Calculated properties

Task: estimate the r²SCAN result for WCoSi in Ama2.
Answer: root-mean-square Fermi speed ⟨v_F²⟩^(1/2) 2.99 10⁵ m/s, plasma frequency along the a axis 2.57 eV, ħω_p,b 1.91 eV and unscreened plasma frequency along c 1.50 eV

Task: estimate the r²SCAN result for ZrCo2Si2 in P4/nmm.
Answer: root-mean-square Fermi speed ⟨v_F²⟩^(1/2) 3.59 10⁵ m/s, plasma frequency along the a axis 4.01 eV, ħω_p,b 4.01 eV and unscreened plasma frequency along c 2.53 eV